Computed values

[PBEsol] ordered Ga0.5Al0.5N(11-20) (P3m1, no. 156), t_film = 9.4 Å: electron affinity = 3.54 eV
[PBE+D3(BJ)] HfSn2S2Se4 (Cm) (remark: doubtful): hole mass (harmonic mean over directions) = 0.860 m_e
[PBEsol] HgAgTeI (Pmma, no. 51): lattice constant a = 10.61 Å, lattice constant b = 4.951 Å, lattice constant c = 10.33 Å, density = 6.893 g/cm³, mean distance to the nearest neighbour = 2.744 Å, mean distance from Ag to its 5 nearest neighbours = 2.826 Å
[r2SCAN] wurtzite aluminum nitride, Sn_Al defect, 1 of 24 replaced (remark: doubtful): substitution energy = 6.20 eV
[PBEsol] corundum-type indium oxide(0001) (R-3c, no. 167), t_film = 9.7 Å: surface energy = 1.21 J/m2
[PBEsol] WNbO4(010) (Cmmm, no. 65), t_film = 14.1 Å: work function = 4.95 eV
[PBEsol] ordered Cd0.5Zn0.5Te(11-20) (R3m, no. 160), t_film = 8.9 Å: ionization energy = 5.26 eV
[LDA] alpha-bismuth selenide, isolated sheet, 1 monolayer: ionization energy = 5.94 eV
[PET-OMat-S+D3(BJ) (machine-learned potential)] ordered W0.5Mo0.5O2 (Cm, no. 8) (remark: without LO-TO splitting): top optical phonon = 663 cm-1
[LDA] ReHfS2Se2 (P-6m2, no. 187): density of states within about 0.4 eV of the Fermi level = 0.443 states/eV per atom
[SevenNet-l3i5+D3(BJ) (machine-learned potential)] ordered Ta0.75Nb0.25N (Cmm2, no. 35), Nb_Ta^{×} defect (site 1 of 2), 32-atom cell, chemical potentials of the pure elements: defect formation energy = 0.15 eV
[PBEsol+D3] CdSe2O5(001) (C2/c, no. 15), t_film = 5.2 Å (remark: doubtful: it includes the strain energy of another functional's geometry): surface energy = 0.44 J/m2